Compound & Space group & System & Functional & Remark & Result & experimental value \\
\hline
CuAu5Sn4 (1 1 0) & I4, tetragonal & 5.9 Å slab & BLYP & doubtful: it includes the strain energy of another functional's geometry & surface energy 0.26 J m⁻² & - \\
Y3SeS2 & P-3m1, trigonal & Sc substitutional on Y (next to 6 S), 1 in every 12 substituted & DFT (LDA) & - & ΔE_sub 0.46 eV & - \\
Hf2VN3 (10-10) & P-3m1, trigonal & 10.8 Å slab & r²SCAN+SOC & doubtful & work function φ 3.75 eV & - \\
MgScRh4 & F-43m & neutral H interstitial, 24-atom cell, from the pure elements & DFT-PBEsol & - & E_f 0.01 eV & - \\
TaRe3S4Te4 & R3m & Sb substituting for Ta, 1 in 4 & HSEsol & - & mean density of states in a window of roughly ±0.4 eV centred on E_F 0.296 states/eV per atom & - \\
InAlN2 & R3m, rhombohedral & - & DFT (LDA) & - & computed widest band gap in the vicinity of the Fermi level 0.578 eV; computed electronic gap between occupied and empty levels 0.578 eV & Al0.5In0.5N (alloy, wurtzite, P63mc): optical gap 2.56 eV (film, sputtered on sapphire, degenerate n-type 10^20-10^21 cm-3, Burstein-Moss shifted) \\
Heusler Co2MnGa & Fm-3m, cubic & Re substitutional on Ga, 12.5% Re-doped & DFT-r2SCAN & - & mean density of states in a window of roughly ±0.4 eV centred on E_F 0.649 states/eV per atom; net magnetic moment of the simulation cell (spin only) 37.39 Bohr magnetons; largest on-site spin moment 3.160 Bohr magnetons & - \\
LiTaIrAl & F-43m, cubic & - & DFT-r2SCAN & - & harmonic mean of the directional hole effective masses 0.299 m_0 & - \\
V2Ni9Ga & P4/mmm, tetragonal & Zn substitutional on Ga, 1 in every 4 substituted & DFT-PBEsol & - & unit cell dimension a 3.511 Å; c 10.53 Å; average of the 12 shortest interatomic distances from the doping site 2.511 Å; relative variation of the volume per atom -0.121 % & - \\
GeS & - & N substitutional on S in a sheet, 11.1% N-doped & DFT-HSE06 & doubtful: a missing or small moment may come from starting with too little spin, or none & computed widest band gap in the vicinity of the Fermi level 2.361 eV; computed electronic gap between occupied and empty levels 0.000 eV & - \\
SrPt3 & R-3m, rhombohedral & neutral Sr monovacancy (20-fold site), in the platinum-rich limit, using a cell of 36 atoms & DFT-PBEsol & - & E_f 1.71 eV & - \\
KHfO3 & C2/m, monoclinic & - & DFT-HSE06 & - & computed widest band gap in the vicinity of the Fermi level 5.532 eV; computed electronic gap between occupied and empty levels 5.532 eV & - \\